Computed values

rev-vdW-DF2 gives the reaction Al(CH3)2Cl* → Al(CH3)Cl* + CH3* on Al/Sc-terminated Al3Sc(111) precovered with 10.3 Sc per nm² (1.16 nm² cell) (remark: this method missed its lab check on clean surfaces' barriers; the barrier may be too high, as the path starts above the reactants' lowest state) an E$_{TS}$ relative to the gas-phase reactant of -2.31 eV.
RPBE//rev-vdW-DF2 predicts that the elementary step SiH$_2$Cl$_2$* → SiH$_2$Cl* + Cl* on NbSi$_2$(10$\bar{1}$2) (Si termination) with CH$_3$ pre-adsorbed at 7.8 per nm² (in-plane cell area 1.53 nm²) (remark: the surface itself rearranges; the layer rearranges into a higher form than its reference, and a lower one may exist; may include a further rebuilding of the surface; any barrier to entering the layer is left out) has an E$_{TS}$ relative to the gas-phase reactant of 2.11 eV.
RPBE//rev-vdW-DF2 predicts that the reaction RhCl(PF3)2* → RhCl(PF3)* + PF3* on Rh(211) precovered with 11.2 B per nm² (1.78 nm² cell) (remark: the surface itself rearranges) has an E$_{TS}$ relative to the gas-phase reactant of -2.08 eV.
optB88-vdW//rev-vdW-DF2 gives the splitting of surface-bound H$_2$O into surface-bound OH and H on the Al/Rh-terminated (110) face of RhAl already carrying 3.0 AlCl adsorbates per square nanometer (in-plane cell area 1.01 nm²) (remark: the same calculation in rev-vdW-DF2 missed its lab check on clean surfaces' barriers; the search may have missed a lower arrangement of the layer; any barrier to entering the layer is left out) an E$_{TS}$ relative to the gas-phase reactant of -0.05 eV.
r2SCAN+rVV10//rev-vdW-DF2 predicts that the reaction N2H4* → 2 NH2* on Ru(10-15) precovered with 1.8 PhEt per nm² (1.69 nm² cell, PhEt: ethylbenzene) (remark: the same calculation in rev-vdW-DF2 missed its lab check on clean surfaces' barriers; any barrier to entering the layer is left out) has an E$_{TS}$ relative to the gas-phase reactant of -1.17 eV.
r2SCAN+rVV10//rev-vdW-DF2 predicts that the reaction Ru(acac)2(CO)2* → Ru(CH3C(O)CC(CH3)O)(acac)(CO)2* + H* on Al-terminated RuAl(100) precovered with 11.2 H per nm² (1.61 nm² cell, acac: acetylacetonate) (remark: the same calculation in rev-vdW-DF2 missed its lab check on clean surfaces' barriers; the barrier may be far too high, as the path may not begin at the reactant's lowest pose; any barrier to entering the layer is left out) has an E$_{TS}$ relative to the gas-phase reactant of -3.29 eV.
r2SCAN+rVV10//rev-vdW-DF2 predicts that the reaction Ir(MeCp)(chd)* → Ir(MeCp)* + chd* on Ir(211) precovered with 7.7 NH per nm² (1.82 nm² cell, chd: 1,3-cyclohexadiene) (remark: the same calculation in rev-vdW-DF2 missed its lab check on clean surfaces' barriers; the barrier may be far too high, as the path may not begin at the reactant's lowest pose; a lower path may have been missed; DFT didn't follow the whole path) has an E$_{TS}$ relative to the gas-phase reactant of -0.18 eV.
optB88-vdW//rev-vdW-DF2 predicts that the elementary step TaBr$_5$* → TaBr$_4$* + Br* on Al$_3$Ta(110) (Al termination) with CH$_3$CH(CH$_2$)CH$_3$ pre-adsorbed at 3.6 per nm² (in-plane cell area 1.4 nm²) (remark: the same calculation in rev-vdW-DF2 missed its lab check on clean surfaces' barriers; the layer rearranges into a higher form than its reference, and a lower one may exist; any barrier to entering the layer is left out) has an E$_{TS}$ relative to the gas-phase reactant of -0.25 eV.
optB88-vdW//rev-vdW-DF2 gives the reaction AlCl3* → AlCl2* + Cl* on Al/Ni-terminated NiAl(110) precovered with 22.4 Ni per nm² (0.94 nm² cell) (remark: the same calculation in rev-vdW-DF2 missed its lab check on clean surfaces' barriers) an E$_{TS}$ relative to the gas-phase reactant of -2.46 eV and a change in transition-state energy from the clean surface, with both energies relative to the gas of -1.13 eV.
RPBE//rev-vdW-DF2 gives the reaction SiH2Cl2* → SiH2Cl* + Cl* on Ru/Si-terminated CsCl-type RuSi(110) precovered with 16.5 Ru per nm² (0.97 nm² cell) (remark: the surface itself rearranges; the program warned about an electronic state; a lower path, on which other bonds change too, may exist; the path may rise further; only an estimate, as no saddle converged; the top lies below the separated reactants or products) an E$_{TS}$ relative to the gas-phase reactant of 0.15 eV.
RPBE//rev-vdW-DF2 predicts that the splitting of surface-bound HCl into surface-bound Cl and H on (112)-oriented, Si-terminated tetragonal WSi$_2$ predosed with fluorine to a surface density of 12.1 atoms/nm² (in-plane cell area 1.24 nm²) (remark: the layer has a lower arrangement that the search missed; the surface itself rearranges; the layer rearranges into a higher form than its reference, and a lower one may exist; the search may have missed a lower arrangement of the layer; may include a further rebuilding of the surface; the saddle is mainly another motion than the bond's breaking) has an E$_{TS}$ relative to the gas-phase reactant of 1.32 eV and a change in transition-state energy from the clean surface, with both energies relative to the gas of 1.02 eV.
RPBE//rev-vdW-DF2 gives CH$_3$CHCH$_2$* scission to CH$_2$CHCH$_2$* + H* on Si-terminated PtSi (011) (axis convention b < a < c) precovered by 15.8 Si nm⁻² (in-plane cell area 1.58 nm²) (remark: the barrier may be too high, as the path starts above the reactants' lowest state; the surface itself rearranges; the search may have missed a lower arrangement of the layer) an E$_{TS}$ relative to the gas-phase reactant of 0.81 eV.
optB88-vdW//rev-vdW-DF2 gives the reaction SiH3Cl* → SiH3* + Cl* on Si-terminated tetragonal MoSi2(112) precovered with 6.5 Br per nm² (1.24 nm² cell) (remark: the same calculation in rev-vdW-DF2 missed its lab check on clean surfaces' barriers; the layer has a lower arrangement that the search missed; the barrier may be too high, as the path starts above the reactants' lowest state; the surface itself rearranges; the layer rearranges into a higher form than its reference, and a lower one may exist) an E$_{TS}$ relative to the gas-phase reactant of 1.67 eV and a change in transition-state energy from the clean surface, with both energies relative to the gas of 1.65 eV.
RPBE//rev-vdW-DF2 gives H elimination from adsorbed cyclo[CH(CH$_3$)CH$_2$CH$_2$CH$_2$CH$_2$] to cyclo[C(CH$_3$)CH$_2$CH$_2$CH$_2$CH$_2$]* and H* on the ZrSi$_2$(021) surface terminated by Si (axes c < a < b) an E$_{TS}$ relative to the gas-phase reactant of 1.59 eV.
rev-vdW-DF2 predicts that on Pt(111), the step SiH$_3$OC(CH$_3$)(CHC(CH$_3$)(O))(a) → acac(a) + SiH$_3$(a) (acac: acetylacetonate) (remark: this method missed its lab check; the path may rise further; it probably has a faster way to split; only an estimate, as no saddle converged; further bonds break past the saddle) has an E$_{TS}$ relative to the gas-phase reactant of -1.19 eV.
RPBE//rev-vdW-DF2 predicts that the reaction Mo(CH2CHCH2)Cp(CO)2* → Mo(CH2CHCH2)(CO)2* + (Cp)* on Mo(110) precovered with 4.6 O per nm² (1.75 nm² cell) (remark: the barrier may be too high, as the path starts above the reactants' lowest state; any barrier to entering the layer is left out; DFT didn't follow the whole path) has an E$_{TS}$ relative to the gas-phase reactant of 0.73 eV.